First-principles data

r2SCAN molecular dynamics predicts that the recoil ejection of HfCl from the surface of hydroxylated monoclinic HfO2(001), with 7.6 bridging OH per nm², then modified (OH replaced by Cl: 1.9 per nm²) (single trajectory, 20.37 eV kick to the whole HfCl group along the outward normal (5 Hf-O surface bonds, Hf 2.25 Å below the topmost atom), 1.06 nm² cell at 0 K, fragment taken as the kicked atoms with the ligands they carried, less any lost on the way) (remark: may be off, as the trajectory didn't conserve energy well) has a restoring (binding) force on the ejecting fragment at 301.93 fs of -0.69 eV/Å.